First-principles data

| compound | symmetry | method | electronic density of states near the Fermi level (within about 0.4 eV) [states/eV per atom] |
|---|---|---|---|
| AlB$_{3}$P$_{2}$As$_{2}$ | P3m1 | DFT (LDA) | 0.151 |
| TiNb$_{2}$As | P1 | DFT-r2SCAN | 0.745 |